DFT results

Q: What does HSE06 give for Cs3Au2I (#15)?
A: The formation energy per atom is -0.75 eV/atom.

Q: What does HSE06 give for Mg5Pd4Ni (#123) (remark: doubtful: it includes the strain energy of another functional's geometry)?
A: The formation energy per atom is -0.73 eV/atom.

Q: What does PBEsol give for HfCuSn (#194)?
A: The formation energy per atom is -0.33 eV/atom.

Task: estimate the MACE-MPA-0 (machine-learned potential) result for CrPd5P (#123).
Answer: formation energy per atom -0.28 eV/atom

Task: estimate the LDA result for CaBi2Ta2O9 (#139) (remark: doubtful: it includes the strain energy of another functional's geometry).
Answer: formation energy per atom -2.77 eV/atom

Q: What does optB88-vdW give for Au3NbTe4 (#111) (remark: doubtful: it includes the strain energy of another functional's geometry)?
A: The formation energy per atom is -0.03 eV/atom.

Q: What does HSE06 give for Sc2OsPd (P4/mmm)?
A: The formation energy per atom is -0.88 eV/atom.

Q: What does MACE-MPA-0 (machine-learned potential) give for Sc4Sb2GeP (P-3m1)?
A: The formation energy per atom is -0.98 eV/atom.

Q: What does r2SCAN+D3(BJ) give for TiSn3S8 (P3m1)?
A: The formation energy per atom is -0.81 eV/atom.

Q: What does BLYP give for Pb2Ge3C (P3m1) (remark: doubtful: it includes the strain energy of another functional's geometry)?
A: The formation energy per atom is 0.55 eV/atom.

Task: estimate the PBEsol result for FrRbNaSb (#164).
Answer: formation energy per atom -0.39 eV/atom

Task: estimate the SevenNet-l3i5 (machine-learned potential) result for Ba2CaRu3O9 (#166).
Answer: formation energy per atom -1.71 eV/atom

Q: What does rSCAN give for BaBiO3 (#221) (remark: doubtful: it includes the strain energy of another functional's geometry)?
A: The formation energy per atom is -2.01 eV/atom.

Task: estimate the MACE-MPA-0 (machine-learned potential) result for CoNiAs (#129).
Answer: formation energy per atom -0.21 eV/atom

Q: What does SevenNet-0 (machine-learned potential) give for NbCo3Ge2 (#123)?
A: The formation energy per atom is -0.19 eV/atom.

Q: What does AM05 give for Mo2AlN (#194) (remark: doubtful: it includes the strain energy of another functional's geometry)?
A: The formation energy per atom is -0.28 eV/atom.

Task: estimate the PBEsol result for Ti4Pt2Si3Ge (#38).
Answer: formation energy per atom -0.90 eV/atom

Task: estimate the PBEsol+SOC result for Zr2Ta3NbN2 (#99) (remark: doubtful: it includes the strain energy of another functional's geometry).
Answer: formation energy per atom -0.93 eV/atom

Task: estimate the PBEsol result for Hf5Mo2 (#139).
Answer: formation energy per atom 0.01 eV/atom

Task: estimate the PBEsol result for InB5PSb5 (P3m1).
Answer: formation energy per atom 0.32 eV/atom

Task: estimate the HSE06 result for AgGaSe2O8 (#12).
Answer: formation energy per atom -0.85 eV/atom

Q: What does r2SCAN give for SnGe4Si (#156)?
A: The formation energy per atom is 0.06 eV/atom.

Q: What does revTPSS give for CrPt6Pb (P4/mmm)?
A: The formation energy per atom is -0.16 eV/atom.

Task: estimate the r2SCAN result for TiWCo5RuAl4 (#47) (remark: doubtful: it includes the strain energy of another functional's geometry).
Answer: formation energy per atom -0.44 eV/atom

Q: What does HSE06 give for Cu2In3Bi2 (#12)?
A: The formation energy per atom is 0.05 eV/atom.

Task: estimate the PBEsol result for Ir8Li3CuGe4 (#139).
Answer: formation energy per atom -0.19 eV/atom

Q: What does r2SCAN give for PtIr3Ge2 (#187)?
A: The formation energy per atom is -0.03 eV/atom.

Task: estimate the rev-vdW-DF2 result for CO2 (#225).
Answer: formation energy per atom 2.06 eV/atom

Q: What does r2SCAN give for Ti5VC2 (#6) (remark: doubtful: it includes the strain energy of another functional's geometry)?
A: The formation energy per atom is -0.49 eV/atom.

Q: What does LAK give for Ba4Hf3O10 (I4/mmm) (remark: doubtful: it includes the strain energy of another functional's geometry)?
A: The formation energy per atom is -3.66 eV/atom.

Task: estimate the AM05 result for Ti4Pd3Pt (#42) (remark: doubtful: it includes the strain energy of another functional's geometry).
Answer: formation energy per atom -0.66 eV/atom

Q: What does HSE06 give for CsCl-type RuSi (#221) (remark: doubtful: it includes the strain energy of another functional's geometry)?
A: The formation energy per atom is -0.84 eV/atom.
In the lab, RuSi (phase not stated) shows a formation enthalpy of -67 kJ/mol (298 K).